Relaxed structures from a DFT study of these cases, among others:
- the reaction 1/2 S2(g) → S(surface) on initially bare Mo(211), after adsorbing 1.0 S per nm²
- the reaction S(g) → S(surface) on initially bare Mo(211), after adsorbing 1.0 S per nm²
- the reaction H2S(g) → S(surface) + H2(g) on initially bare Mo(211), after adsorbing 1.0 S per nm²
- the removal of one surface atom as Mo(g) on initially bare Mo(211), after adsorbing 1.0 S per nm²
- the removal of one surface atom as Mo(g) on bare Mo(211)
- the reaction 1/2 S2(g) → S(surface) on initially bare Mo(211), after adsorbing 2.1 S per nm²
- the reaction S(g) → S(surface) on initially bare Mo(211), after adsorbing 2.1 S per nm²
- the reaction H2S(g) → S(surface) + H2(g) on initially bare Mo(211), after adsorbing 2.1 S per nm²

They can include metastable forms and reference structures, such as a clean host or a free molecule. Learned potentials proposed many of the starting structures, and made any amorphous part.

The surface at one coverage (Mo64S, net moment 0.1 μB), relaxed in r2SCAN+rVV10 with the first 24 atoms held:
65
Lattice="10.8912 0 0 0 8.8926 0 0 0 28" pbc="T T F"
Mo 1.815 2.223 2
Mo 4.538 2.223 2
Mo 7.261 2.223 2
Mo 9.984 2.223 2
Mo 1.815 6.67 2
Mo 4.538 6.67 2
Mo 7.261 6.67 2
Mo 9.984 6.67 2
Mo 0.908 0 3.284
Mo 3.63 0 3.284
Mo 6.353 0 3.284
Mo 9.076 0 3.284
Mo 0.908 4.446 3.284
Mo 3.63 4.446 3.284
Mo 6.353 4.446 3.284
Mo 9.076 4.446 3.284
Mo 0 2.223 4.567
Mo 2.723 2.223 4.567
Mo 5.446 2.223 4.567
Mo 8.168 2.223 4.567
Mo 0 6.67 4.567
Mo 2.723 6.67 4.567
Mo 5.446 6.67 4.567
Mo 8.168 6.67 4.567
Mo 4.558 0.003 5.802
Mo 7.283 0.001 5.814
Mo 10.006 0 5.81
Mo 1.837 4.449 5.806
Mo 4.558 4.443 5.802
Mo 7.283 4.446 5.814
Mo 10.006 4.446 5.81
Mo 1.837 8.89 5.806
Mo 0.942 2.223 7.142
Mo 3.658 2.223 7.145
Mo 6.367 6.67 7.123
Mo 6.384 2.223 7.152
Mo 9.107 2.223 7.155
Mo 0.928 6.67 7.159
Mo 3.658 6.67 7.153
Mo 9.102 6.67 7.165
Mo 0.062 0.013 8.421
Mo 5.51 0.006 8.42
Mo 0.062 4.434 8.421
Mo 2.788 4.448 8.405
Mo 5.51 4.441 8.42
Mo 8.234 4.448 8.41
Mo 2.788 8.891 8.405
Mo 8.234 8.891 8.41
Mo 1.821 2.223 9.706
Mo 4.544 2.223 9.708
Mo 7.265 2.223 9.732
Mo 9.989 2.223 9.706
Mo 1.798 6.67 9.709
Mo 4.523 6.67 9.702
Mo 7.192 6.67 9.682
Mo 10.007 6.67 9.739
Mo 0.91 0.029 10.794
Mo 6.278 0.03 10.804
Mo 0.91 4.417 10.794
Mo 3.608 4.448 10.785
Mo 6.278 4.416 10.804
Mo 9.064 4.456 10.788
Mo 3.608 8.891 10.785
Mo 9.064 8.883 10.788
S 8.509 6.67 11.829

The surface at one coverage (Mo64S2), relaxed in r2SCAN+rVV10 with the first 24 atoms held:
66
Lattice="10.8912 0 0 0 8.8926 0 0 0 28" pbc="T T F"
Mo 1.815 2.223 2
Mo 4.538 2.223 2
Mo 7.261 2.223 2
Mo 9.984 2.223 2
Mo 1.815 6.67 2
Mo 4.538 6.67 2
Mo 7.261 6.67 2
Mo 9.984 6.67 2
Mo 0.908 0 3.284
Mo 3.63 0 3.284
Mo 6.353 0 3.284
Mo 9.076 0 3.284
Mo 0.908 4.446 3.284
Mo 3.63 4.446 3.284
Mo 6.353 4.446 3.284
Mo 9.076 4.446 3.284
Mo 0 2.223 4.567
Mo 2.723 2.223 4.567
Mo 5.446 2.223 4.567
Mo 8.168 2.223 4.567
Mo 0 6.67 4.567
Mo 2.723 6.67 4.567
Mo 5.446 6.67 4.567
Mo 8.168 6.67 4.567
Mo 4.561 0.002 5.813
Mo 10.007 0.002 5.813
Mo 1.836 4.449 5.809
Mo 4.561 4.444 5.813
Mo 7.282 4.449 5.809
Mo 10.007 4.444 5.813
Mo 1.836 8.89 5.809
Mo 7.282 8.89 5.809
Mo 3.64 2.223 7.136
Mo 9.086 2.223 7.136
Mo 3.667 6.67 7.145
Mo 9.113 6.67 7.145
Mo 0.933 2.223 7.168
Mo 6.379 2.223 7.168
Mo 0.937 6.67 7.156
Mo 6.383 6.67 7.156
Mo 0.069 0.004 8.409
Mo 5.515 0.004 8.409
Mo 0.069 4.443 8.409
Mo 5.515 4.443 8.409
Mo 2.786 4.466 8.427
Mo 8.231 4.466 8.427
Mo 2.786 8.873 8.427
Mo 8.231 8.872 8.427
Mo 1.849 2.223 9.723
Mo 4.473 2.223 9.687
Mo 7.294 2.223 9.723
Mo 9.919 2.223 9.687
Mo 1.838 6.669 9.71
Mo 4.564 6.67 9.735
Mo 7.284 6.669 9.71
Mo 10.009 6.67 9.735
Mo 0.91 0.015 10.802
Mo 6.356 0.015 10.802
Mo 0.91 4.431 10.802
Mo 6.356 4.431 10.802
Mo 3.58 4.503 10.813
Mo 9.026 4.503 10.813
Mo 3.58 8.836 10.812
Mo 9.025 8.836 10.812
S 0.371 2.223 11.836
S 5.816 2.223 11.836

The surface at one coverage (Mo64S2), relaxed in r2SCAN+rVV10 with the first 24 atoms held:
66
Lattice="10.8912 0 0 0 8.8926 0 0 0 28" pbc="T T F"
Mo 1.815 2.223 2
Mo 4.538 2.223 2
Mo 7.261 2.223 2
Mo 9.984 2.223 2
Mo 1.815 6.67 2
Mo 4.538 6.67 2
Mo 7.261 6.67 2
Mo 9.984 6.67 2
Mo 0.908 0 3.284
Mo 3.63 0 3.284
Mo 6.353 0 3.284
Mo 9.076 0 3.284
Mo 0.908 4.446 3.284
Mo 3.63 4.446 3.284
Mo 6.353 4.446 3.284
Mo 9.076 4.446 3.284
Mo 0 2.223 4.567
Mo 2.723 2.223 4.567
Mo 5.446 2.223 4.567
Mo 8.168 2.223 4.567
Mo 0 6.67 4.567
Mo 2.723 6.67 4.567
Mo 5.446 6.67 4.567
Mo 8.168 6.67 4.567
Mo 1.837 0.001 5.819
Mo 4.559 0.002 5.811
Mo 10.003 0.002 5.811
Mo 1.837 4.446 5.819
Mo 4.559 4.445 5.811
Mo 10.003 4.444 5.811
Mo 7.28 4.452 5.803
Mo 7.28 8.887 5.803
Mo 6.387 2.223 7.147
Mo 9.092 2.223 7.123
Mo 0.925 6.67 7.132
Mo 0.936 2.223 7.168
Mo 3.654 2.223 7.163
Mo 3.66 6.67 7.16
Mo 6.374 6.67 7.155
Mo 9.102 6.67 7.153
Mo 0.064 0.003 8.416
Mo 5.508 0.012 8.412
Mo 0.064 4.443 8.416
Mo 5.508 4.434 8.412
Mo 8.233 4.449 8.41
Mo 2.784 4.458 8.42
Mo 2.784 8.881 8.421
Mo 8.233 8.891 8.41
Mo 4.542 2.223 9.707
Mo 7.265 2.223 9.704
Mo 9.951 2.223 9.694
Mo 1.772 6.67 9.695
Mo 4.577 6.669 9.736
Mo 7.265 6.67 9.708
Mo 9.976 6.67 9.721
Mo 1.868 2.223 9.76
Mo 0.833 0.031 10.8
Mo 6.358 0.024 10.798
Mo 0.833 4.415 10.799
Mo 6.359 4.422 10.798
Mo 3.656 4.478 10.799
Mo 8.998 4.484 10.811
Mo 3.656 8.861 10.799
Mo 8.998 8.855 10.811
S 3.098 6.67 11.842
S 0.358 2.223 11.855

The surface at one coverage (Mo64S4), relaxed in r2SCAN+rVV10 with the first 24 atoms held:
68
Lattice="10.8912 0 0 0 8.8926 0 0 0 28" pbc="T T F"
Mo 1.815 2.223 2
Mo 4.538 2.223 2
Mo 7.261 2.223 2
Mo 9.984 2.223 2
Mo 1.815 6.67 2
Mo 4.538 6.67 2
Mo 7.261 6.67 2
Mo 9.984 6.67 2
Mo 0.908 0 3.284
Mo 3.63 0 3.284
Mo 6.353 0 3.284
Mo 9.076 0 3.284
Mo 0.908 4.446 3.284
Mo 3.63 4.446 3.284
Mo 6.353 4.446 3.284
Mo 9.076 4.446 3.284
Mo 0 2.223 4.567
Mo 2.723 2.223 4.567
Mo 5.446 2.223 4.567
Mo 8.168 2.223 4.567
Mo 0 6.67 4.567
Mo 2.723 6.67 4.567
Mo 5.446 6.67 4.567
Mo 8.168 6.67 4.567
Mo 1.835 0 5.811
Mo 4.558 0 5.822
Mo 7.28 0 5.811
Mo 10.004 0 5.822
Mo 1.835 4.446 5.811
Mo 4.558 4.446 5.822
Mo 7.28 4.446 5.811
Mo 10.004 4.446 5.822
Mo 3.648 2.223 7.132
Mo 9.094 2.223 7.132
Mo 3.648 6.67 7.132
Mo 9.094 6.67 7.132
Mo 0.935 2.223 7.172
Mo 6.381 2.223 7.172
Mo 0.935 6.67 7.172
Mo 6.381 6.67 7.172
Mo 0.068 0 8.397
Mo 2.78 0 8.443
Mo 5.514 0 8.397
Mo 8.226 0 8.443
Mo 0.068 4.446 8.397
Mo 2.78 4.446 8.443
Mo 5.514 4.446 8.397
Mo 8.226 4.446 8.443
Mo 1.876 2.223 9.7
Mo 4.513 2.223 9.707
Mo 7.322 2.223 9.7
Mo 9.959 2.223 9.707
Mo 1.876 6.669 9.7
Mo 4.513 6.67 9.707
Mo 7.322 6.669 9.7
Mo 9.959 6.67 9.707
Mo 3.571 0 10.836
Mo 9.017 0 10.836
Mo 3.571 4.446 10.836
Mo 9.017 4.446 10.836
Mo 0.896 0 10.854
Mo 6.341 0 10.854
Mo 0.896 4.446 10.854
Mo 6.341 4.446 10.854
S 0.448 2.223 11.821
S 5.894 2.223 11.821
S 0.448 6.67 11.821
S 5.894 6.67 11.821

The surface at one coverage (Mo64S4, net moment 0.1 μB), relaxed in r2SCAN+rVV10 with the first 24 atoms held:
68
Lattice="10.8912 0 0 0 8.8926 0 0 0 28" pbc="T T F"
Mo 1.815 2.223 2
Mo 4.538 2.223 2
Mo 7.261 2.223 2
Mo 9.984 2.223 2
Mo 1.815 6.67 2
Mo 4.538 6.67 2
Mo 7.261 6.67 2
Mo 9.984 6.67 2
Mo 0.908 0 3.284
Mo 3.63 0 3.284
Mo 6.353 0 3.284
Mo 9.076 0 3.284
Mo 0.908 4.446 3.284
Mo 3.63 4.446 3.284
Mo 6.353 4.446 3.284
Mo 9.076 4.446 3.284
Mo 0 2.223 4.567
Mo 2.723 2.223 4.567
Mo 5.446 2.223 4.567
Mo 8.168 2.223 4.567
Mo 0 6.67 4.567
Mo 2.723 6.67 4.567
Mo 5.446 6.67 4.567
Mo 8.168 6.67 4.567
Mo 4.555 0.005 5.814
Mo 10.005 0.005 5.815
Mo 1.837 4.447 5.813
Mo 4.556 4.441 5.815
Mo 7.279 4.449 5.815
Mo 10.006 4.44 5.82
Mo 1.837 8.889 5.817
Mo 7.278 8.891 5.816
Mo 3.646 2.219 7.146
Mo 9.094 2.226 7.137
Mo 0.928 6.666 7.142
Mo 6.369 6.672 7.129
Mo 0.943 2.221 7.17
Mo 6.381 2.224 7.167
Mo 3.651 6.668 7.15
Mo 9.107 6.667 7.156
Mo 0.057 0.001 8.405
Mo 5.506 0.009 8.412
Mo 0.078 4.443 8.414
Mo 5.524 4.439 8.404
Mo 2.793 4.456 8.422
Mo 8.231 4.46 8.415
Mo 2.774 8.885 8.436
Mo 8.229 8.891 8.412
Mo 1.875 2.206 9.749
Mo 7.327 2.216 9.749
Mo 4.535 2.251 9.722
Mo 9.964 2.258 9.698
Mo 4.6 6.638 9.695
Mo 1.829 6.684 9.729
Mo 7.25 6.689 9.694
Mo 10.029 6.667 9.727
Mo 6.235 0.033 10.837
Mo 0.965 4.439 10.807
Mo 6.34 4.415 10.819
Mo 3.607 4.507 10.816
Mo 9.022 4.512 10.804
Mo 3.66 8.78 10.828
Mo 9.073 8.841 10.792
Mo 0.786 0.087 10.876
S 0.405 2.309 11.851
S 5.899 2.262 11.879
S 8.518 6.716 11.864
S 2.116 7.377 12.091

The surface at one coverage (Mo64S6, net moment 0.4 μB), relaxed in r2SCAN+rVV10 with the first 24 atoms held:
70
Lattice="10.8912 0 0 0 8.8926 0 0 0 28" pbc="T T F"
Mo 1.815 2.223 2
Mo 4.538 2.223 2
Mo 7.261 2.223 2
Mo 9.984 2.223 2
Mo 1.815 6.67 2
Mo 4.538 6.67 2
Mo 7.261 6.67 2
Mo 9.984 6.67 2
Mo 0.908 0 3.284
Mo 3.63 0 3.284
Mo 6.353 0 3.284
Mo 9.076 0 3.284
Mo 0.908 4.446 3.284
Mo 3.63 4.446 3.284
Mo 6.353 4.446 3.284
Mo 9.076 4.446 3.284
Mo 0 2.223 4.567
Mo 2.723 2.223 4.567
Mo 5.446 2.223 4.567
Mo 8.168 2.223 4.567
Mo 0 6.67 4.567
Mo 2.723 6.67 4.567
Mo 5.446 6.67 4.567
Mo 8.168 6.67 4.567
Mo 1.828 0 5.818
Mo 10.004 0.002 5.826
Mo 1.828 4.446 5.818
Mo 4.557 4.44 5.807
Mo 7.283 4.444 5.819
Mo 10.004 4.448 5.826
Mo 4.557 8.886 5.807
Mo 7.283 8.89 5.819
Mo 3.668 2.211 7.117
Mo 6.359 2.211 7.126
Mo 3.668 6.657 7.117
Mo 6.359 6.657 7.126
Mo 0.922 2.227 7.174
Mo 9.101 2.23 7.166
Mo 0.922 6.674 7.174
Mo 9.101 6.676 7.166
Mo 0.04 0.017 8.443
Mo 8.249 0.004 8.407
Mo 2.788 4.444 8.401
Mo 5.508 4.436 8.418
Mo 0.04 4.463 8.443
Mo 8.249 4.451 8.407
Mo 2.788 8.891 8.401
Mo 5.508 8.882 8.418
Mo 7.284 2.22 9.643
Mo 1.907 2.254 9.609
Mo 1.907 6.7 9.609
Mo 7.284 6.667 9.643
Mo 4.567 2.173 9.777
Mo 10.037 2.257 9.83
Mo 4.567 6.619 9.777
Mo 10.037 6.704 9.829
Mo 3.544 0.025 10.849
Mo 3.544 4.472 10.849
Mo 8.902 0.049 10.861
Mo 0.971 0.065 10.893
Mo 6.318 4.316 10.853
Mo 0.971 4.511 10.893
Mo 8.903 4.495 10.861
Mo 6.318 8.762 10.853
S 0.808 2.291 11.818
S 8.406 2.275 11.831
S 0.809 6.738 11.819
S 8.407 6.721 11.831
S 4.767 2.891 12.158
S 4.768 7.337 12.158

The surface at one coverage (Mo64S8, net moment 0.2 μB), relaxed in r2SCAN+rVV10 with the first 24 atoms held:
72
Lattice="10.8912 0 0 0 8.8926 0 0 0 28" pbc="T T F"
Mo 1.815 2.223 2
Mo 4.538 2.223 2
Mo 7.261 2.223 2
Mo 9.984 2.223 2
Mo 1.815 6.67 2
Mo 4.538 6.67 2
Mo 7.261 6.67 2
Mo 9.984 6.67 2
Mo 0.908 0 3.284
Mo 3.63 0 3.284
Mo 6.353 0 3.284
Mo 9.076 0 3.284
Mo 0.908 4.446 3.284
Mo 3.63 4.446 3.284
Mo 6.353 4.446 3.284
Mo 9.076 4.446 3.284
Mo 0 2.223 4.567
Mo 2.723 2.223 4.567
Mo 5.446 2.223 4.567
Mo 8.168 2.223 4.567
Mo 0 6.67 4.567
Mo 2.723 6.67 4.567
Mo 5.446 6.67 4.567
Mo 8.168 6.67 4.567
Mo 4.556 0 5.833
Mo 10.003 0.006 5.834
Mo 1.831 4.441 5.809
Mo 4.554 4.449 5.835
Mo 10.001 4.442 5.8
Mo 7.272 4.454 5.804
Mo 1.835 8.89 5.819
Mo 7.283 8.886 5.817
Mo 3.646 2.216 7.127
Mo 9.08 2.219 7.107
Mo 0.93 6.671 7.12
Mo 3.664 6.67 7.144
Mo 9.089 6.673 7.14
Mo 0.942 2.205 7.167
Mo 6.389 2.223 7.165
Mo 6.382 6.678 7.167
Mo 0.06 4.452 8.324
Mo 2.754 4.427 8.438
Mo 5.499 4.46 8.407
Mo 8.219 4.48 8.366
Mo 0.048 8.87 8.382
Mo 2.778 8.891 8.446
Mo 5.543 8.884 8.407
Mo 8.258 0.006 8.466
Mo 9.949 2.31 9.614
Mo 1.888 6.583 9.62
Mo 1.826 2.184 9.721
Mo 4.498 2.246 9.676
Mo 7.315 2.251 9.764
Mo 10.124 6.625 9.76
Mo 4.576 6.679 9.81
Mo 7.378 6.706 9.79
S 8.842 4.436 10.741
Mo 6.301 0.139 10.83
Mo 6.276 4.502 10.797
Mo 3.704 0.012 10.901
Mo 9.231 0.063 10.925
Mo 3.55 4.36 10.929
Mo 0.497 4.511 11.015
Mo 0.987 8.711 11.002
S 0.078 1.968 11.738
S 5.736 2.291 11.834
Mo 2.37 6.536 12.097
S 7.644 7.59 12.095
S 4.796 6.064 12.195
S 10.792 6.777 12.18
S 2.082 4.295 12.829
S 2.511 8.79 12.942

The surface at one coverage (Mo64S8, net moment 0.2 μB), relaxed in r2SCAN+rVV10 with the first 24 atoms held:
72
Lattice="10.8912 0 0 0 8.8926 0 0 0 28" pbc="T T F"
Mo 1.815 2.223 2
Mo 4.538 2.223 2
Mo 7.261 2.223 2
Mo 9.984 2.223 2
Mo 1.815 6.67 2
Mo 4.538 6.67 2
Mo 7.261 6.67 2
Mo 9.984 6.67 2
Mo 0.908 0 3.284
Mo 3.63 0 3.284
Mo 6.353 0 3.284
Mo 9.076 0 3.284
Mo 0.908 4.446 3.284
Mo 3.63 4.446 3.284
Mo 6.353 4.446 3.284
Mo 9.076 4.446 3.284
Mo 0 2.223 4.567
Mo 2.723 2.223 4.567
Mo 5.446 2.223 4.567
Mo 8.168 2.223 4.567
Mo 0 6.67 4.567
Mo 2.723 6.67 4.567
Mo 5.446 6.67 4.567
Mo 8.168 6.67 4.567
Mo 4.556 0 5.833
Mo 10.003 0.006 5.834
Mo 1.831 4.441 5.809
Mo 4.554 4.449 5.835
Mo 10.001 4.442 5.801
Mo 7.272 4.454 5.804
Mo 1.835 8.89 5.819
Mo 7.283 8.886 5.817
Mo 3.646 2.216 7.127
Mo 9.08 2.219 7.107
Mo 0.931 6.671 7.12
Mo 3.664 6.67 7.144
Mo 9.089 6.673 7.14
Mo 0.941 2.205 7.167
Mo 6.389 2.223 7.165
Mo 6.382 6.678 7.168
Mo 0.06 4.452 8.323
Mo 2.753 4.427 8.439
Mo 5.498 4.46 8.408
Mo 8.218 4.481 8.366
Mo 0.048 8.869 8.382
Mo 2.778 8.891 8.446
Mo 5.543 8.884 8.407
Mo 8.258 0.007 8.466
Mo 9.948 2.312 9.613
Mo 1.888 6.583 9.62
Mo 1.825 2.183 9.721
Mo 4.499 2.246 9.676
Mo 7.314 2.251 9.764
Mo 10.125 6.625 9.76
Mo 4.575 6.678 9.811
Mo 7.378 6.705 9.789
S 8.843 4.434 10.741
Mo 6.301 0.139 10.831
Mo 6.277 4.502 10.798
Mo 3.703 0.012 10.901
Mo 9.231 0.065 10.924
Mo 3.549 4.358 10.929
Mo 0.5 4.512 11.015
Mo 0.989 8.708 11.004
S 0.077 1.963 11.737
S 5.736 2.29 11.834
Mo 2.373 6.534 12.098
S 7.646 7.589 12.093
S 4.798 6.061 12.196
S 10.797 6.772 12.181
S 2.082 4.293 12.831
S 2.513 8.788 12.943

The surface at one coverage (Mo64S8, net moment 0.2 μB), relaxed in r2SCAN+rVV10 with the first 24 atoms held:
72
Lattice="10.8912 0 0 0 8.8926 0 0 0 28" pbc="T T F"
Mo 1.815 2.223 2
Mo 4.538 2.223 2
Mo 7.261 2.223 2
Mo 9.984 2.223 2
Mo 1.815 6.67 2
Mo 4.538 6.67 2
Mo 7.261 6.67 2
Mo 9.984 6.67 2
Mo 0.908 0 3.284
Mo 3.63 0 3.284
Mo 6.353 0 3.284
Mo 9.076 0 3.284
Mo 0.908 4.446 3.284
Mo 3.63 4.446 3.284
Mo 6.353 4.446 3.284
Mo 9.076 4.446 3.284
Mo 0 2.223 4.567
Mo 2.723 2.223 4.567
Mo 5.446 2.223 4.567
Mo 8.168 2.223 4.567
Mo 0 6.67 4.567
Mo 2.723 6.67 4.567
Mo 5.446 6.67 4.567
Mo 8.168 6.67 4.567
Mo 4.556 0 5.833
Mo 10.003 0.005 5.834
Mo 1.831 4.441 5.809
Mo 4.554 4.449 5.835
Mo 10.001 4.442 5.8
Mo 7.272 4.454 5.804
Mo 1.835 8.89 5.819
Mo 7.283 8.886 5.817
Mo 3.646 2.216 7.127
Mo 9.08 2.219 7.107
Mo 0.931 6.671 7.12
Mo 3.664 6.67 7.144
Mo 9.089 6.673 7.14
Mo 0.942 2.205 7.167
Mo 6.389 2.223 7.165
Mo 6.382 6.678 7.168
Mo 0.06 4.452 8.323
Mo 2.753 4.427 8.439
Mo 5.499 4.46 8.408
Mo 8.219 4.481 8.366
Mo 0.048 8.869 8.382
Mo 2.778 8.891 8.446
Mo 5.543 8.884 8.407
Mo 8.258 0.007 8.466
Mo 9.948 2.313 9.612
Mo 1.888 6.582 9.62
Mo 1.825 2.183 9.72
Mo 4.499 2.246 9.676
Mo 7.314 2.251 9.763
Mo 10.125 6.625 9.761
Mo 4.575 6.678 9.811
Mo 7.378 6.706 9.79
S 8.843 4.435 10.741
Mo 6.301 0.139 10.83
Mo 6.277 4.502 10.798
Mo 3.703 0.011 10.901
Mo 9.232 0.066 10.925
Mo 3.549 4.357 10.929
Mo 0.5 4.511 11.015
Mo 0.989 8.706 11.004
S 0.077 1.962 11.737
S 5.736 2.291 11.834
Mo 2.373 6.533 12.098
S 7.647 7.59 12.093
S 4.798 6.06 12.196
S 10.797 6.771 12.182
S 2.082 4.292 12.831
S 2.514 8.788 12.943

The surface at one coverage (Mo64S12, net moment 0.1 μB), relaxed in r2SCAN+rVV10 with the first 24 atoms held:
76
Lattice="10.8912 0 0 0 8.8926 0 0 0 28" pbc="T T F"
Mo 1.815 2.223 2
Mo 4.538 2.223 2
Mo 7.261 2.223 2
Mo 9.984 2.223 2
Mo 1.815 6.67 2
Mo 4.538 6.67 2
Mo 7.261 6.67 2
Mo 9.984 6.67 2
Mo 0.908 0 3.284
Mo 3.63 0 3.284
Mo 6.353 0 3.284
Mo 9.076 0 3.284
Mo 0.908 4.446 3.284
Mo 3.63 4.446 3.284
Mo 6.353 4.446 3.284
Mo 9.076 4.446 3.284
Mo 0 2.223 4.567
Mo 2.723 2.223 4.567
Mo 5.446 2.223 4.567
Mo 8.168 2.223 4.567
Mo 0 6.67 4.567
Mo 2.723 6.67 4.567
Mo 5.446 6.67 4.567
Mo 8.168 6.67 4.567
Mo 1.823 0.001 5.808
Mo 7.271 0.003 5.823
Mo 9.98 -0.001 5.789
Mo 9.985 4.441 5.832
Mo 1.837 4.451 5.821
Mo 4.555 4.451 5.847
Mo 7.275 4.454 5.827
Mo 4.558 0.001 5.859
Mo 0.928 2.236 7.112
Mo 3.66 2.218 7.095
Mo 9.094 2.241 7.13
Mo 0.913 6.65 7.094
Mo 6.388 2.233 7.157
Mo 3.637 6.674 7.161
Mo 6.359 6.664 7.179
Mo 9.074 6.659 7.155
Mo 0 0.001 8.325
Mo 8.256 0.013 8.385
Mo 0.032 4.448 8.441
Mo 2.744 4.453 8.442
Mo 5.46 4.49 8.416
Mo 2.8 8.888 8.426
Mo 5.544 8.855 8.429
Mo 8.191 4.455 8.462
Mo 4.555 2.238 9.633
Mo 1.811 2.273 9.608
Mo 1.676 6.673 9.598
Mo 7.288 2.253 9.653
Mo 10.078 2.277 9.699
Mo 9.944 6.578 9.715
Mo 7.297 6.721 9.819
Mo 4.458 6.53 9.867
S 4.128 0.003 10.414
S 1.038 8.874 10.374
S 7.018 0.111 10.617
Mo 9.332 0.011 10.915
Mo 6.288 4.365 11.026
Mo 3.556 4.026 11.139
Mo 9.051 4.25 11.082
Mo 0.908 4.575 11.072
S 2.696 6.245 11.777
S 5.896 6.581 11.901
S 5.159 2.51 11.973
Mo 0.855 1.566 12.054
S 9.519 2.079 12.196
Mo 0.365 7.325 12.209
Mo 8.323 6.328 12.251
S 2.058 3.357 12.922
S 10.44 5.259 13.039
S 7.534 4.255 13.071
S 9.263 8.161 13.28
S 1.594 8.854 13.556

The surface at one coverage (Mo64S12, net moment 0.3 μB), relaxed in r2SCAN+rVV10 with the first 24 atoms held:
76
Lattice="10.8912 0 0 0 8.8926 0 0 0 28" pbc="T T F"
Mo 1.815 2.223 2
Mo 4.538 2.223 2
Mo 7.261 2.223 2
Mo 9.984 2.223 2
Mo 1.815 6.67 2
Mo 4.538 6.67 2
Mo 7.261 6.67 2
Mo 9.984 6.67 2
Mo 0.908 0 3.284
Mo 3.63 0 3.284
Mo 6.353 0 3.284
Mo 9.076 0 3.284
Mo 0.908 4.446 3.284
Mo 3.63 4.446 3.284
Mo 6.353 4.446 3.284
Mo 9.076 4.446 3.284
Mo 0 2.223 4.567
Mo 2.723 2.223 4.567
Mo 5.446 2.223 4.567
Mo 8.168 2.223 4.567
Mo 0 6.67 4.567
Mo 2.723 6.67 4.567
Mo 5.446 6.67 4.567
Mo 8.168 6.67 4.567
Mo 1.825 0 5.815
Mo 7.275 0.006 5.824
Mo 9.986 -0.001 5.789
Mo 1.835 4.446 5.819
Mo 4.558 4.447 5.844
Mo 9.99 4.441 5.826
Mo 7.278 4.454 5.826
Mo 4.554 0.003 5.857
Mo 0.936 2.223 7.123
Mo 3.643 2.212 7.116
Mo 9.101 2.24 7.136
Mo 0.926 6.643 7.103
Mo 9.08 6.657 7.143
Mo 6.389 2.236 7.152
Mo 3.645 6.673 7.166
Mo 6.356 6.667 7.171
Mo 0.019 8.879 8.332
Mo 8.248 0.015 8.354
Mo 0.041 4.438 8.434
Mo 2.762 4.408 8.427
Mo 5.47 4.495 8.409
Mo 8.18 4.463 8.446
Mo 5.543 8.867 8.427
Mo 2.8 0.005 8.453
Mo 4.602 2.237 9.6
Mo 1.75 6.637 9.627
Mo 7.284 2.26 9.674
Mo 10.059 2.287 9.658
Mo 9.964 6.579 9.683
Mo 1.738 2.224 9.794
Mo 7.306 6.731 9.796
Mo 4.492 6.574 9.854
S 4.133 0.034 10.437
S 1.048 8.795 10.379
S 7.009 0.105 10.599
Mo 9.32 8.862 10.864
Mo 3.563 4.122 10.968
Mo 0.839 4.623 10.989
Mo 8.993 4.288 11.087
Mo 6.307 4.453 11.053
S 5.166 2.6 11.934
S 2.744 6.189 11.877
S 5.963 6.67 11.901
S 9.323 2.096 12.042
S 1.915 2.867 12.248
Mo 0.448 7.131 12.185
Mo 0.513 0.97 12.313
Mo 8.416 6.41 12.265
S 7.511 4.369 13.112
S 10.431 5.127 13.05
S 9.493 8.289 13.29
S 1.767 8.54 13.673

The surface at one coverage (Mo64S16), relaxed in r2SCAN+rVV10 with the first 24 atoms held:
80
Lattice="10.8912 0 0 0 8.8926 0 0 0 28" pbc="T T F"
Mo 1.815 2.223 2
Mo 4.538 2.223 2
Mo 7.261 2.223 2
Mo 9.984 2.223 2
Mo 1.815 6.67 2
Mo 4.538 6.67 2
Mo 7.261 6.67 2
Mo 9.984 6.67 2
Mo 0.908 0 3.284
Mo 3.63 0 3.284
Mo 6.353 0 3.284
Mo 9.076 0 3.284
Mo 0.908 4.446 3.284
Mo 3.63 4.446 3.284
Mo 6.353 4.446 3.284
Mo 9.076 4.446 3.284
Mo 0 2.223 4.567
Mo 2.723 2.223 4.567
Mo 5.446 2.223 4.567
Mo 8.168 2.223 4.567
Mo 0 6.67 4.567
Mo 2.723 6.67 4.567
Mo 5.446 6.67 4.567
Mo 8.168 6.67 4.567
Mo 7.277 0.021 5.79
Mo 10.009 0.004 5.806
Mo 1.832 4.468 5.79
Mo 4.564 4.45 5.806
Mo 4.573 0.006 5.871
Mo 7.293 4.421 5.859
Mo 10.018 4.452 5.871
Mo 1.847 8.867 5.859
Mo 0.973 2.191 7.093
Mo 3.66 2.221 7.079
Mo 6.418 6.637 7.093
Mo 9.105 6.667 7.079
Mo 9.126 2.192 7.203
Mo 6.397 2.28 7.2
Mo 3.68 6.639 7.203
Mo 0.951 6.727 7.199
Mo 2.723 4.389 8.275
Mo 8.169 8.835 8.275
Mo 5.493 0.021 8.379
Mo 5.514 4.438 8.434
Mo 0.048 4.468 8.379
Mo 0.068 8.884 8.434
Mo 2.794 0.043 8.474
Mo 8.239 4.49 8.474
S 9.958 2.571 9.425
S 4.512 7.017 9.425
Mo 1.695 2.184 9.526
Mo 4.373 2.269 9.517
Mo 7.141 6.63 9.526
Mo 9.819 6.715 9.517
Mo 7.544 2.166 10.117
Mo 2.098 6.612 10.117
S 1.295 0.074 10.624
S 2.963 4.022 10.623
S 6.741 4.52 10.624
S 8.408 8.468 10.623
Mo 10.005 1.317 11.413
Mo 9.249 4.018 11.446
Mo 4.559 5.763 11.413
Mo 3.803 8.465 11.446
S 5.551 1.586 11.478
S 0.106 6.032 11.478
Mo 7.627 0.75 12.537
Mo 2.181 5.197 12.538
S 0.35 3.086 12.575
S 5.796 7.532 12.575
Mo 6.88 3.273 12.667
Mo 1.435 7.72 12.666
S 9.833 0.137 13.558
S 3.042 0.384 13.585
Mo 9.138 2.496 13.609
S 4.388 4.583 13.559
S 8.488 4.83 13.585
Mo 3.693 6.942 13.61
S 7.036 1.863 14.609
S 1.591 6.309 14.609
